Calculated properties

r2SCAN+rVV10 gives the Pt_Co defect in Fe5CoSi2 (space group P-4m2) (1 in every 4 substituted) a DOS near EF (about ±0.4 eV) of 0.562 states/eV per atom, a spin polarization ratio near the Fermi energy of -29.04 %, a total spin magnetic moment of the cell of 49.12 μB and a max. atomic spin moment ms of 2.777 μB. HSE06 gives a slab model of the (110) surface of SrLaAgIn (slab thickness of about 8 Å) a calculated Eg of 0.00 eV. PBEsol predicts that the (010) surface of YbPd2Si (space group Pnma) (3.4 Å film) (remark: doubtful) has a DOS near EF (about ±0.2 eV) of 4.055 states/eV per atom. r2SCAN+SOC predicts that Fr3CuAg2Sb2 (space group C2/m) (remark: doubtful: the cell and its end members may not have kept one structure) has a mixing enthalpy with respect to R-3m Fr3Ag3Sb2 and R-3m Fr3Cu3Sb2 of -0.372 meV atom⁻¹. rev-vdW-DF2 predicts that a nanosheet of ZrPtSe4 (space group C2/m) (1 ML) has a calculated direct band gap of 0.618 eV. r2SCAN+D3(BJ) gives the neutral V_O defect (next to 2 Hf and 1 Nb) in TiHf2NbO8 (space group Cmmm) (24 atoms/cell) a total spin magnetic moment of the cell of 2 μB. HISS predicts that Ag7CuAu (space group Cm) has a DOS near EF (about ±0.4 eV) of 0.211 states/eV per atom and a mixing enthalpy with respect to C2/m Ag7Cu2 and C2/m Ag7Au2 of -3.948 meV atom⁻¹. HSE06+D3 gives a nanosheet of ordered HfS1.5Te0.5 (space group Pm) (1 ML) an ionization potential (IP) of 5.35 eV. PBEsol gives a neutral Ni-on-Hf antisite in HfNi4Al3 (space group R-3m) (32-atom cell) a DOS near EF (about ±0.4 eV) of 0.539 states/eV per atom. r2SCAN+SOC gives IrRhZnGa(110) surface (space group F-43m) (film 4.2 angstroms in thickness) a surface formation energy of 1.97 J/m2. r²SCAN predicts that Ca2Pd3Si (space group R-3m) has a DOS near EF (about ±0.4 eV) of 0.343 states/eV per atom. PBEsol+DMFT predicts that FeCoNi3(110) surface (space group I4mm) (film 3.5 angstroms in thickness) has a long-time d-shell moment in the paramagnet (maximum over sites) of 2.807 μB and a largest instantaneous d-shell magnetic moment of 2.928 μB. HSE06 predicts that the Se_F defect (3-fold site) in KH4F5 (space group I41/a) (1 in every 20 substituted) has a calculated widest band gap in the vicinity of the Fermi level of 3.637 eV, a calculated gap between the highest occupied and lowest unoccupied levels of 2.000 eV and a total spin magnetic moment of the cell of 1 μB. PBEsol predicts that the neutral V_Au defect in Y3AuZn2 (space group P4/mmm) (24-atom cell, chemical potentials of the pure elements) has a formation energy E_f of 2.27 eV. SevenNet-l3i5 (machine-learned potential) predicts that MnRuRh2Ga2 (space group Cm) has an average volume per atom of 13.9 Å³ per atom. PBEsol predicts that the Ru_V defect in AlB2-type vanadium diboride (space group P6/mmm) (1 in every 8 substituted) has a DOS near EF (about ±0.4 eV) of 0.460 states/eV per atom. r²SCAN predicts that the neutral C_i defect in Ca2Mg5As3N2 (space group I4/mmm) (24 atoms/cell) has a maximum atomic displacement in the host lattice of 0.534 Å. SevenNet-l3i5 (machine-learned potential) gives SrPbHf2O6 (space group Cm) an average volume per atom of 15.5 Å³ per atom. HSE06 predicts that a slab model of the (010) surface of TaW3 (film thickness ~9 Å, {110}-oriented with respect to the parent cubic axes, Nb in place of the outermost Ta) has a calculated Eg of 0.00 eV. r²SCAN gives Mg2ZrAgAuGa2 (space group P2/m) a reflectance R at λ = 589 nm of 45.40 %, a refractive index at 589 nm of 3.264, a refractive index at 193 nm of 0.918 and a k (193 nm) of 1.918. PBEsol gives LaCoNiP2(100) surface (space group I-4m2) (film 5.7 angstroms in thickness) a DOS near EF (about ±0.2 eV) of 0.647 states/eV per atom. BEEF-vdW predicts that the neutral Cu_Fe defect in Fe2Ni9Cu (space group P4/mmm) (48 atoms/cell) has a DOS near EF (about ±0.4 eV) of 0.938 states/eV per atom, a spin polarization ratio near the Fermi energy of -57.03 %, a total spin magnetic moment of the cell of 39.89 μB and a max. atomic spin moment ms of 2.794 μB. PBEsol predicts that HfZr4C4N (space group I4/mmm) has a ΔHf of -1.16 eV atom⁻¹. r²SCAN predicts that a (11-20) slab of zirconium(IV) nitride (Zr3N4) (space group R-3m) (film 3.4 angstroms in thickness) has a surface formation energy of 1.86 J/m2.